Computed values

Task: estimate the MACE-MPA-0 (machine-learned potential) result for the Rh3Pd (100) surface (space group I4/mmm) (film thickness 3.8 Å).
Answer: surface energy 1.95 J m⁻²

Task: estimate the DFT (r2SCAN) result for the Ti6Pb2O (10-10) surface (space group P-3m1) (film thickness 20.6 Å).
Answer: surface energy 1.33 J m⁻²

Task: estimate the r²SCAN+SOC result for the (10-10) surface of Sr6RhSb2 (space group P-62m) (22.5 Å film) (remark: doubtful: it includes the strain energy of another functional's geometry).
Answer: surface energy 0.42 J m⁻²

Task: estimate the DFT (LDA) result for the (100) surface of AgCd2GaSe4 (space group I-42m) (9.0 Å film) (remark: doubtful: it includes the strain energy of another functional's geometry).
Answer: surface energy 0.75 J m⁻²

Q: What does HSEsol give for the In3Al2P3Sb2 (010) surface (space group Cm) (film thickness 4.2 Å) (remark: doubtful: it includes the strain energy of another functional's geometry)?
A: The surface energy is 0.54 J m⁻².

Task: estimate the r²SCAN+SOC result for the Hf2In5 (100) surface (space group P4/mbm) (film thickness 15.3 Å).
Answer: surface energy 1.28 J m⁻²

Q: What does HSEsol give for the Sc3In2Se6 (010) surface (space group C2/m) (film thickness 11.5 Å) (remark: doubtful: it includes the strain energy of another functional's geometry)?
A: The surface energy is 0.79 J m⁻².

Task: estimate the SevenNet-l3i5 (machine-learned potential) result for the InAl2As2Sb (100) surface (space group I-4m2) (film thickness 8.5 Å).
Answer: surface energy 0.51 J m⁻²

Q: What does MACE-MPA-0 (machine-learned potential) give for the V2WFe (110) surface (space group Fm-3m) (film thickness 6.2 Å)?
A: The surface energy is 2.72 J m⁻².

Q: What does r²SCAN+D4 give for the Ba4SbS2 (010) surface (space group Cmcm) (film thickness 14.6 Å) (remark: doubtful: it includes the strain energy of another functional's geometry)?
A: The surface energy is 0.51 J m⁻².

Q: What does PET-OMat-S (machine-learned potential) give for the Rb2CuCl2Br2 (001) surface (space group Cmce) (film thickness 7.1 Å)?
A: The surface energy is 0.08 J m⁻².

Q: What does SOGGA give for the (101) surface of Sc2Sb (space group P4/nmm) (7.3 Å film) (remark: doubtful: it includes the strain energy of another functional's geometry)?
A: The surface energy is 1.57 J m⁻².

Q: What does r²SCAN+D3(BJ) give for the Ca2NCl (11-20) surface (space group P6_3/mmc) (film thickness 5.4 Å) (remark: doubtful: it includes the strain energy of another functional's geometry)?
A: The surface energy is 1.23 J m⁻².

Q: What does DFT (PBEsol) give for the (001) surface of SrAg2GeS4 (space group I222) (11.4 Å film)?
A: The surface energy is 0.36 J m⁻².

Task: estimate the MEAM (force field) result for the MnNi3 (0001) surface (space group P6_3/mmc) (film thickness 6.1 Å).
Answer: surface energy 1.53 J m⁻²

Task: estimate the vdW-DF-cx result for the AlAsO4 (100) surface (space group Cmmm) (film thickness 15.0 Å) (remark: doubtful: it includes the strain energy of another functional's geometry).
Answer: surface energy 2.41 J m⁻²

Q: What does DFT (PBEsol) give for the Sc4Zr5 (110) surface (space group I4/mmm) (film thickness 20.2 Å)?
A: The surface energy is 1.25 J m⁻².

Task: estimate the hybrid DFT (HSE06) result for the Mg8Au3Bi2 (010) surface (space group Cmmm) (film thickness 7.3 Å) (remark: doubtful: it includes the strain energy of another functional's geometry).
Answer: surface energy 0.61 J m⁻²

Task: estimate the r²SCAN+SOC result for the (100) surface of Pt6Ag5 (space group C2/m) (14.7 Å film) (remark: doubtful: it includes the strain energy of another functional's geometry).
Answer: surface energy 1.78 J m⁻²

Task: estimate the hybrid DFT (HSE06) result for the Mg4Cu2Zn (0001) surface (space group R-3m) (film thickness 7.0 Å) (remark: doubtful: it includes the strain energy of another functional's geometry).
Answer: surface energy 0.83 J m⁻²

Q: What does hybrid DFT (HSE06) give for the Pt2PdSi4 (11-20) surface (space group R-3m) (film thickness 9.6 Å) (remark: doubtful: it includes the strain energy of another functional's geometry)?
A: The surface energy is 1.27 J m⁻².

Task: estimate the r²SCAN+D3(BJ) result for the (001) surface of SrN (space group C2/m) (6.6 Å film).
Answer: surface energy 0.68 J m⁻²

Task: estimate the HISS result for the (11-20) surface of Ti2PdN (space group R-3m) (7.3 Å film) (remark: doubtful: it includes the strain energy of another functional's geometry).
Answer: surface energy 2.16 J m⁻²

Task: estimate the hybrid DFT (HSE06) result for the BaPdP (11-20) surface (space group P6_3/mmc) (film thickness 8.3 Å) (remark: doubtful: it includes the strain energy of another functional's geometry).
Answer: surface energy 0.84 J m⁻²

Q: What does MACE-MPA-0 (machine-learned potential) give for the (10-10) surface of U3O8 (space group P-62m) (11.7 Å film)?
A: The surface energy is 0.65 J m⁻².

Q: What does HISS give for the Pd2Al (101) surface (space group I4/mmm) (film thickness 14.1 Å) (remark: doubtful: it includes the strain energy of another functional's geometry)?
A: The surface energy is 1.80 J m⁻².

Q: What does DFT (r2SCAN) give for the Ti4Al3 (0001) surface (space group P6_3/m) (film thickness 4.5 Å)?
A: The surface energy is 1.88 J m⁻².

Q: What does hybrid DFT (HSE06) give for the BaPd2Ga (11-20) surface (space group R-3m) (film thickness 8.8 Å) (remark: doubtful: it includes the strain energy of another functional's geometry)?
A: The surface energy is 0.79 J m⁻².

Q: What does hybrid DFT (HSE06) give for the Mg2RhAu (110) surface (space group P4/mmm) (film thickness 6.9 Å) (remark: doubtful: it includes the strain energy of another functional's geometry)?
A: The surface energy is 1.28 J m⁻².

Q: What does DFT (r2SCAN) give for the B27-TiB (110) surface (film thickness 4.1 Å)?
A: The surface energy is 3.24 J m⁻².

Q: What does hybrid DFT (HSE06) give for the Ca3PtAl3Sn2 (10-10) surface (space group P-62m) (film thickness 18.8 Å) (remark: doubtful: it includes the strain energy of another functional's geometry)?
A: The surface energy is 0.91 J m⁻².

Task: estimate the PET-OMAD-S (machine-learned potential) result for the Ti4CuGa5 (101) surface (space group P4/m) (film thickness 13.1 Å).
Answer: surface energy 2.07 J m⁻²